Calculated properties

Crystal, Symmetry, Case, Functional, Result, observed
Zn2SnO4, I41/amd, at 9 GPa, r²SCAN, density 7.361 g cm⁻³; mean nearest-neighbor separation 2.025 angstrom; avg. NN distance at the Sn site (4 neighbors) 2.005 angstrom, "Zn2SnO4 (spinel, Fd-3m) at ambient pressure: density 6.393 g/cm³ (X-ray density)"
Sc2GeTe, P6_3/mmc, +2.4% axial strain in the [11-20] direction, r²SCAN, electronic DOS in a window of about ±0.2 eV centered on the Fermi energy 0.156 states/eV per atom; strain energy 4.151 meV per atom; uniaxial stress (tension positive) 2.382 GPa, -
barium zinc oxide (BaZnO2), P3_121, -, r²SCAN, ΔEf -2.26 eV per atom, -
Zn2Mg2SeTe3, R3m, +2% uniaxial strain along [11-20], PET-MAD-S 1.6 (machine-learned potential), lowest Γ-point phonon frequency excluding acoustic modes (imaginary reported as negative) 28.70 cm-1, -